## HfScN$_2$ [R$\bar{3}$m, No. 166]
PBEsol results
density of states N(E) averaged over approximately E$_F$ ± 0.2 eV: 0.221 states/eV per atom
average electron speed at the Fermi level: 8.736 10⁵ m/s
modulus of rigidity (Hill average): 184.0 GPa
Young's modulus E in the Hill approximation: 441.4 GPa
orientationally averaged unscreened plasma frequency: 6.798 eV
ω$_p$ (basal plane): 6.790 eV

## Ta$_2$TiSi$_2$C$_5$ [P3m1, No. 156]
AM05 results
density of states N(E) averaged over approximately E$_F$ ± 0.2 eV: 0.344 states/eV per atom

## ordered ZrIn$_{0.5}$Ga$_{0.5}$ [P4/mmm, No. 123]
MS2 results
density of states N(E) averaged over approximately E$_F$ ± 0.2 eV: 0.646 states/eV per atom
average electron speed at the Fermi level: 4.293 10⁵ m/s

## Lu$_2$NO [R$\bar{3}$m, No. 166]
PBEsol results
density of states N(E) averaged over approximately E$_F$ ± 0.2 eV: 0.224 states/eV per atom
average electron speed at the Fermi level: 8.525 10⁵ m/s
modulus of rigidity (Hill average): 129.3 GPa
Young's modulus E in the Hill approximation: 314.0 GPa
elastic stiffness c11: 358.3 GPa
elastic stiffness c12: 88.97 GPa

## Cd$_5$Mg [P$\bar{6}$2m, No. 189]
HSE06 results
density of states N(E) averaged over approximately E$_F$ ± 0.2 eV: 0.258 states/eV per atom

## Ga$_3$Fe$_2$ [P$\bar{3}$m1, No. 164]
optB88-vdW results
density of states N(E) averaged over approximately E$_F$ ± 0.2 eV: 0.625 states/eV per atom
DOS spin polarization near E$_F$: -51.06 %
maximum local spin moment: 1.990 μ_B

## TaPdNi2Ge2 [P4mm]
r2SCAN results
density of states N(E) averaged over approximately E$_F$ ± 0.2 eV: 0.507 states/eV per atom
DOS spin polarization near E$_F$: -14.65 %
maximum local spin moment: 0.324 μ_B

## ZnCu$_3$W$_2$ [P4/mmm, No. 123], on the lattice of W2Ir3Zn
HISS results
density of states N(E) averaged over approximately E$_F$ ± 0.2 eV: 0.319 states/eV per atom

## AlZr$_4$Mg$_3$ [P4/mmm, No. 123]
rSCAN results
density of states N(E) averaged over approximately E$_F$ ± 0.2 eV: 0.669 states/eV per atom

## ZnZrTa [Cmme], on the lattice of MgZrTa
TM results
density of states N(E) averaged over approximately E$_F$ ± 0.2 eV: 1.086 states/eV per atom

## rutile iridium oxide, +3% uniaxial strain along [001], other dimensions held
MS-B86bl results
density of states N(E) averaged over approximately E$_F$ ± 0.2 eV: 0.509 states/eV per atom
elastic strain energy: 18.18 meV per atom
σ (uniaxial, tension positive): 18.03 GPa

## Ga$_2$TiMg [P4/mmm, No. 123]
MS-B86bl results
density of states N(E) averaged over approximately E$_F$ ± 0.2 eV: 0.382 states/eV per atom
average electron speed at the Fermi level: 5.364 10⁵ m/s